HSE gives Pd_{Ga} in hexagonal GaN (charge 0, spin 3/2, about C3v symmetry, nucleus: Ga with 4 N at 1.93 to 1.95 Å, 3.2 Å from the atom with the most spin, mean of 3 alike) (remark: the sign means little, as η is near 1) an e²qQ/h for ⁶⁹Ga of 4.45 MHz and an asymmetry of the EFG tensor of 0.95.